Simulation summary

[DD-PBE0 on HSE06 geometries] wurtzite GaN [P63mc], Mg on Ga's site next to Zn on Ga's site, charge 0, spin 1, about Cs symmetry, nucleus: Ga with 4 N at 1.93 to 1.95 Å, 3.76 Å from the atom with the most spin, mean of 2 alike (remark: probably depends on the cell's size; the isotropic part lacks core polarization): ⁶⁹Ga isotropic hyperfine coupling = -25.4 MHz, dipolar hyperfine coupling T(⁶⁹Ga) (A∥ = A_iso + 2T) = 0.86 MHz